Calculated properties

Compound	Space group	Functional	Electronic density of states at the Fermi level N(E_F) [per eV per atom]
Ga2Sn3	R-3c	DFT-r2SCAN	0.54
Zr5GeBi3	P63/mcm	DFT-r2SCAN	0.53
MgZnAl2	Pnma	DFT-r2SCAN	0.31
AlCe3C	Pm-3m	DFT-r2SCAN	0.82